SevenNet-0 (machine-learned potential) run on Cd2Hg2STe3 (P3m1) finished: shear modulus (Hill average) = 7.85 GPa, Young's modulus (Hill average) = 21.88 GPa, elastic constant C11 = 43.59 GPa, elastic constant C12 = 31.19 GPa, elastic constant C13 = 25.74 GPa, elastic constant C33 = 54.96 GPa
SCAN+rVV10 run on intermetallic Hf₂Ti₂Al₃ (P6/mmm), +3% uniaxial strain along [1-100] finished: density of states within about 0.2 eV of the Fermi level = 0.474 states/eV per atom, energy relative to the unstrained cell = 10.02 meV/atom, uniaxial stress, positive in tension = 6.033 GPa
LAK run on HgLi₂SiSe₄ (Ama2) (remark: doubtful: it includes the strain energy of another functional's geometry) finished: energy relative to the I-42m order = 11.84 meV/atom
PET-OMAD-S (machine-learned potential) run on monoclinic barium bismuth oxide (C2/m), -1.5% biaxial strain in the (001) plane finished: energy relative to the unstrained cell = 3.645 meV/atom, mean in-plane stress, positive in tension = -2.406 GPa
r2SCAN meta-GGA run on GeSb₂S₄ (I4̄m2) finished: density = 4.583 g/cm³, mean distance to the nearest neighbour = 2.702 Å, lattice constant a = 5.457 Å, lattice constant c = 10.81 Å, mean distance from the Sb site to its 6 nearest neighbours = 2.724 Å
DFT (PBEsol) run on SrMnWO₆ (strontium manganese tungsten oxide) (P312) finished: shear modulus (Hill average) = 46.67 GPa, Young's modulus (Hill average) = 122.2 GPa, elastic constant C11 = 228.3 GPa, elastic constant C12 = 106.0 GPa, elastic constant C13 = 63.74 GPa, elastic constant C33 = 116.0 GPa
HSE06 hybrid DFT run on Ca₂PtRhSi₂ (calcium platinum rhodium silicide) (P2₁/m), +1.5% biaxial strain in the (001) plane finished: theoretical band gap = 0.00 eV
DFT (PBEsol) run on ZnNi5 (Cmmm), +3% uniaxial strain along [100], other dimensions held finished: density of states within about 0.2 eV of the Fermi level = 1.285 states/eV per atom, spin polarisation near the Fermi level = -61.80 %, largest spin moment on one atom = 0.451 μB, energy relative to the unstrained cell = 8.228 meV/atom, uniaxial stress, positive in tension = 7.820 GPa
HSE06 hybrid DFT run on Hf5Ti3Ta6 (Pm), on the lattice of Hf5Ti3Mo6 finished: density of states within about 0.4 eV of the Fermi level = 0.877 states/eV per atom
vdW-DF3-opt1 run on Li₂TeCl₆ (P3̄1c) finished: energy relative to the P-31m order with 67% unlike pairs = -0.688 meV/atom
r²SCAN+D3(BJ) run on C₁₂H₈N₂O₄ (P1̄) finished: shear modulus (Hill average) = 14.52 GPa, Young's modulus (Hill average) = 37.20 GPa, Poisson's ratio (Hill average) = 0.281
r2SCAN meta-GGA run on intermetallic Ba₂PtNi₃ (R3̄m), +2% uniaxial strain along [0001] finished: mean transverse strain = -0.720 %
r2SCAN meta-GGA run on Zr₃NbIn₂C₂ (zirconium niobium indium carbide) (P3m1) finished: elastic constant C33 = 235.0 GPa, elastic constant C44 = 89.73 GPa, Poisson's ratio (Hill average) = 0.233, longitudinal speed of sound in a polycrystal = 5.833 km/s, transverse speed of sound in a polycrystal = 3.444 km/s, elastic Debye temperature = 435.9 K
DFT (PBEsol) run on intermetallic Zr₄RuAu (P4/mmm) finished: density of states within about 0.2 eV of the Fermi level = 0.613 states/eV per atom
DFT (PBEsol) run on Zn₂Na₂AsP (P4̄m2) finished: shear modulus (Hill average) = 17.32 GPa, Young's modulus (Hill average) = 46.77 GPa, elastic constant C11 = 77.09 GPa, elastic constant C12 = 51.60 GPa, elastic constant C13 = 27.08 GPa
r2SCAN meta-GGA run on UBi₂O₆ (uranium bismuth oxide) (P3̄m1), +0.5% biaxial strain in the (0001) plane finished: lattice constant a = 3.920 Å, lattice constant c = 9.437 Å, density = 9.941 g/cm³, mean distance to the nearest neighbour = 2.201 Å, shortest distance from U to its first shell of neighbours = 1.984 Å, longest distance from U to its first shell of neighbours = 1.984 Å
r2SCAN meta-GGA run on ZrMoSi2C4 (P3m1), P3m1 order with 20% unlike pairs finished: volume = 12.4 Å³/atom
r2SCAN meta-GGA run on HgCaPH (P6₃mc) finished: theoretical smallest direct gap = 1.090 eV
PET-OMat-S (machine-learned potential) run on Ni₄ZrHf₂Ge₂Si₂ (Immm) (remark: without LO-TO splitting) finished: highest zone-center phonon = 390 cm-1
HSE06 hybrid DFT run on intermetallic CoPtAl₂ (P2₁), +1.5% uniaxial strain along [100], other dimensions held finished: theoretical band gap = 0.00 eV
PBEsol+DMFT run on Cu₂MnHfS₄ (copper manganese hafnium sulfide) (Fmm2) finished: largest lasting moment of a d shell in the paramagnet = 4.670 μB, largest instantaneous moment of a d shell = 4.707 μB
HSE06 hybrid DFT run on CaSiF₆ (calcium silicofluoride) (R3̄) (remark: doubtful) finished: hole mass (harmonic mean over directions) = 7.223 m_e
PET-OMat-S+D3(BJ) (machine-learned potential) run on Te₂Se (R3m), -2.4% biaxial strain in the (0001) plane finished: energy relative to the unstrained cell = 8.657 meV/atom, mean in-plane stress, positive in tension = -1.984 GPa
DFT (PBEsol) run on intermetallic Rh₂CoAl₃ (P4/mmm) finished: transverse speed of sound in a polycrystal = 3.890 km/s, elastic Debye temperature = 554.3 K
r2SCAN meta-GGA run on intermetallic RuRh₂In₃ (I4/mmm) finished: theoretical band gap = 0.00 eV
HSE06 hybrid DFT run on Ta4CoRh (F-43m) (remark: not the ground state; doubtful) finished: volume = 17.0 Å³/atom
r2SCAN meta-GGA run on Nb₃CrAl₂C₂ (niobium chromium aluminum carbide) (P3m1) finished: elastic constant C33 = 304.7 GPa, elastic constant C44 = 147.9 GPa, Poisson's ratio (Hill average) = 0.233, longitudinal speed of sound in a polycrystal = 7.478 km/s, transverse speed of sound in a polycrystal = 4.415 km/s, elastic Debye temperature = 609.0 K
r²SCAN-L run on intermetallic IrCo₈ (I4/mmm) (remark: doubtful: it includes the strain energy of another functional's geometry) finished: formation energy = 0.04 eV/atom
DFT (PBEsol) run on SrMgAg2Au3 (C2), on the lattice of CaMgAg2Au3 finished: density of states within about 0.2 eV of the Fermi level = 0.342 states/eV per atom, shear modulus (Hill average) = 32.60 GPa, Young's modulus (Hill average) = 88.81 GPa, Poisson's ratio (Hill average) = 0.362, longitudinal speed of sound in a polycrystal = 3.627 km/s, transverse speed of sound in a polycrystal = 1.685 km/s
PET-OMat-S (machine-learned potential) run on Pb₄Zn₃S₇ (lead zinc sulfide) (R3m) (remark: doubtful: it relaxed to a cell whose proportions differ from the given one's by over 8%; without LO-TO splitting) finished: highest zone-center phonon = 272 cm-1
AK13 run on Hg₂PbS₂Se (C2) finished: hole mass (harmonic mean over directions) = 0.878 m_e
PET-MAD-S 1.6 (machine-learned potential) run on In₂BiS₄ (indium bismuth sulfide) (Imma), +1.5% uniaxial strain along [010] (remark: doubtful: it relaxed to a cell whose proportions differ from the given one's by over 8%) finished: energy relative to the unstrained cell = 0.524 meV/atom, uniaxial stress, positive in tension = 0.423 GPa